First-principles data

When hexagonal hafnium platinum selenide Hf6PtSe2 (P-62m, #189) is calculated with r2SCAN, the formation energy is -0.8 eV/atom.